Q: What does r2SCAN+SOC give for As substituting for Si in Ba2Pt5Si in I4mm (1 in 4)?
A: The electronic density of states near the Fermi level (within about 0.4 eV) is 0.326 states/eV per atom.

Q: What does GGA-PBEsol give for P substituting for O (3-fold site) in La2PbSnO6 in R3 (1 in 24)?
A: The calculated widest DOS gap near the Fermi level E<sub>F</sub> is 1.786 eV and the calculated occupied-unoccupied gap is 0.284 eV.

Q: What does r²SCAN give for a (110)-oriented surface of V<sub>5</sub>Ti in C2/m (14.5 Å slab)?
A: The average nearest-neighbour interatomic distance is 2.444 angstrom, the extent of the slab's atomic coordinates along the surface normal is 12.95 angstrom and the minimum interatomic distance is 2.322 angstrom.

Q: What does r²SCAN give for NiCo<sub>5</sub>PdMn in Amm2?
A: The mean atomic volume is 12 Å³ per atom.

Q: What does PET-OMat-S (machine-learned potential) give for Sc substituting for Ta in Ta2GaC MAX phase in P63/mmc (1 in 16)?
A: The substitutional energy is -0.6 eV.

Task: estimate the optPBE-vdW result for Al<sub>3</sub>Ni<sub>7</sub> in C2/m (remark: doubtful: it includes the strain energy of another functional's geometry).
Answer: formation energy from the elements -0.5 eV/atom

Task: estimate the GGA-PBEsol result for a (10-11)-oriented surface of Au<sub>2</sub>Pd in R-3m (3.7 Å slab).
Answer: calculated band-gap energy 0.0 eV

Q: What does HSE give for gallium monophosphide in P4<sub>2</sub>/mnm?
A: The calculated band-gap energy is 1.9 eV.
Experiment gives GaP (cubic, F-43m) a band gap of 2.26 eV (300 K).

Q: What does HSE give for MgSnN2 in Pna21?
A: The crystallographic density D<sub>x</sub> is 5.136 g/cc, the average nearest-neighbour interatomic distance is 2.064 angstrom, the unit-cell edge length a is 5.901 angstrom, the unit cell dimension b is 6.864 angstrom, the c lattice constant is 5.461 angstrom and the mean separation ⟨d⟩ between tin and its 4 closest neighbors is 2.060 angstrom.

Q: What does r²SCAN give for In substituting for Sn in NiCuSn4 in P4/mmm (1 in 16)?
A: The electronic density of states near the Fermi level (within about 0.4 eV) is 0.367 states/eV per atom.

Q: What does vdW-DF-cx give for WHfSi in Pnma?
A: The electronic density of states near the Fermi level (within about 0.4 eV) is 0.398 states/eV per atom.

Q: What does HSE06+BSE give for BaN<sub>3</sub>Br in P2<sub>1</sub>/m?
A: The lowest direct exciton binding energy is 2.153 eV, the reflectance at 589 nm is 10.80 % and the RI at 589 nm is 1.979.

Task: estimate the r2SCAN+D3(BJ)-ATM result for the (010) surface of Ba5Bi2O2 in C2/m (11.1 Å film).
Answer: calculated band-gap energy 0.3 eV

Task: estimate the MACE-MPA-0 (machine-learned potential) result for the (101) surface of SmCo2Ge2 in I4/mmm (11.0 Å film).
Answer: surface formation energy 1.6 J m⁻²

Q: What does r²SCAN give for a neutral germanium-site vacancy (VGe) (site 3 of 9) in ordered Sn<sub>0.4375</sub>Ge<sub>0.5625</sub> in P3m1 (48 atoms per supercell) (remark: doubtful: the moment doesn't fit the electron count, so bands are partly filled on this k-mesh)?
A: The M<sub>tot</sub> per cell is 0.667 Bohr magnetons and the maximum local spin moment is 0.085 Bohr magnetons.

Q: What does vdW-DF-C09 give for a (001) film of LaAlGe2 (about 7 Å thick (on the ordered crystal's own axes))?
A: The electron work function is 3.4 eV.